ordered Ba₀.₅Sr₀.₅ZrO₃ (space group R3m) was studied in DFT (PBEsol) (remark: without LO-TO splitting), where its top optical phonon equals 819 cm⁻¹.

IrSr₃C₃P₂N (space group Pm) was studied in DFT (PBEsol) (remark: doubtful: the gap is so narrow that the bands may be inverted), where its mean electron mass equals 2.10 electron masses.

UBi (space group Pm-3m) was studied in DFT (PBEsol), where its elastic Debye temperature equals 152.5 K.

Within MACE-MPA-0 (machine-learned potential), HfSeH2 (space group R3m) is found to have a bulk modulus of 83 GPa.